DFT results

revPBE+D3 gives Dy3Ga5O12 garnet a formation energy of -2.54 eV per atom.